First-principles data

At the DFT (r2SCAN) level, NaMnFeF₆ (space group P321, no. 150) shows a magnetic moment of 0.0 Bohr magnetons per atom.